DFT results

Q: What does HSE06 hybrid DFT give for a (112̄0)-oriented K₂PtSi₂ surface in #164 (8.6 Å film)?
A: The electron affinity is 3.5 eV.

Task: estimate the GGA-PBEsol result for Te substituting for Cl in CsRbCl2 in P4/mmm (1 in 16).
Answer: lattice constant a 5.684 Å, lattice constant c 4.049 Å, mean distance from the doped site to its 8 nearest neighbours 3.619 Å and change in volume per atom 2.864 %

Task: estimate the GGA-PBEsol result for ScInGa₂O₆ in #164.
Answer: lowest optical phonon at the zone centre (negative if imaginary) 95.26 cm⁻¹ and mean electronic relative permittivity 4.516

Q: What does GGA-PBEsol give for a (112̄0)-oriented Ba₂CaF₆ surface in #164 (6.3 Å film)?
A: The mean distance to the nearest neighbour is 2.419 Å, the distance between the film's outermost nuclei is 4.309 Å and the shortest distance between two atoms is 2.224 Å.

Task: estimate the WC result for the (111) surface of vacancy-ordered double perovskite Rb2TiCl6 in Fm-3m (5.9 Å film).
Answer: ionization energy 6.6 eV

Task: estimate the rev-vdW-DF2 result for a sheet of graphite (C) in P63/mmc (2 layers).
Answer: mean distance to the nearest neighbour 1.425 Å, height between the outermost atoms 3.365 Å and mean spacing of the layers 3.364 Å

Task: estimate the r2SCAN meta-GGA result for SnWO₄ (stannous tungstate) in #109.
Answer: formation energy -1.8 eV per atom
Measurements on SnWO4 (phase not stated) find a formation enthalpy of -2.009 eV/atom (298 K).

Task: estimate the vdW-DF-cx result for the (11-20) surface of TiNiSi4 in R-3m (5.5 Å film) (remark: doubtful: it includes the strain energy of another functional's geometry).
Answer: surface energy 1.9 J/m²